First-principles data

formula	case	theory	remark	lowest unoccupied level of the slab's upper half (relative to vacuum) [eV]
GaN(0001) (0.75 ML OH and 0.25 ML H2O filling the Ga top sites) + 1.9 HF adsorbed per nm²	surface unit cell of 1.05 nm²	r2SCAN+rVV10	a rebuilt layer, which a real surface needn't reach; the polar slab has an unscreened field; the starting surface has a lower form	-3.19
rearranged OH-terminated amorphous SiO2 after adsorption of 1.4 HF/nm²	surface unit cell of 1.45 nm²	HSE06//r2SCAN+rVV10	a rebuilt layer, which a real surface needn't reach; one patch of a glass that a learned potential made	-2.10